DFT results

Within PBEsol ΔSCF on r2SCAN geometries, the complex formed by a Mg dopant on a Zn site and Li in an interstitial position in ZnO (zinc monoxide) (charge +1, atom: Li with 3 O at 1.92 to 1.93 Å and 6 Zn at 2.39 to 2.48 Å, part of the defect) (remark: such values missed their lab check, which had only other elements) is found to have a ΔE_B(Li 1s) relative to Li_Zn (q = -1) of 2.37 eV.